r²SCAN+rVV10 predicts that a substitutional Hf impurity at the Ge site in Ge4Se3S (P-1) (ordered alloy, 2i site coordinated by 1 S and 2 Se, mean distance 2.53 Å) (remark: a lower state may be missing; the spin is unsure; this charge state isn't settled) has a m_loc(Hf), q = 0, PAW-sphere projection of 0.57 μ_B.